Simulation summary

We ran DFT-PBE on β-Si3N4 (P6_3/m) (+2.4% uniaxial strain along [0001]) and found that its uniaxial stress σ (positive in tension) is 10.97 GPa.
When Sn2GeTe3 (P-3m1) (-1% uniaxial strain along [0001]) is calculated with DFT-r2SCAN, the uniaxial stress σ (positive in tension) is -0.552 GPa.